Q: What does RPBE//r²SCAN+rVV10 give for the etch step (*O)SiF3 + H(g) → *OH + SiF3(g) (H• breaking the last Si-O back bond, from the O side; once the site has reacted with 2 HF) on amorphous SiO2 with 4.1 F per nm² (at a site where one Si atom starts bonded to F at 1.56, F at 1.57, F at 1.57, O at 1.60 Å, 1.45 nm² cell) (remark: not checked against measurements; one patch of a glass that a learned potential made; one site of one small amorphous model; the surface is metastable, as it has a lower form)?
A: The adsorption energy before reaction (negative if bound) is 0.07 eV and the reaction energy (from the separated reactants to the separated products) is -0.01 eV.